## ordered Sc₀.₁₂₅Al₀.₈₇₅N in Cm, Ar in an interstitial position (Arᵢ), an ordered alloy
G0W0@r2SCAN + r2SCAN relaxation energies results
remark: the carriers may be the host's own; a lower state may be missing; a charge may not be stable; the host's gap may be too narrow; not converged with the cell's size; not checked against measurements
(+/0) CTL above the VBM: 1.94 eV

## corundum (Al₂O₃), C on the O site (CO), net spin 1 μB at charge -1 and 0 μB at charge -2, in a metastable form at charge -2
DD-r2SCAN results
(-/2-) CTL above the VBM: 6.82 eV
(-/2-) CTL below the CBM: 3.33 eV